DFT results

As₂TeS₂ (C2)
functional: HISS
calculated band gap by HISS: 2.13 eV
calculated excess of the least direct gap over the band gap by HISS: 0.50 eV

GaSbO₄ (I4₁md)
functional: HISS
calculated band gap by HISS: 3.98 eV
calculated excess of the least direct gap over the band gap by HISS: 0.00 eV

GaGeCN (R3m)
functional: HISS
calculated band gap by HISS: 3.47 eV
calculated excess of the least direct gap over the band gap by HISS: 0.29 eV

HgGeF₆ (P4₂/m)
functional: HISS
calculated band gap by HISS: 5.49 eV
calculated excess of the least direct gap over the band gap by HISS: 0.13 eV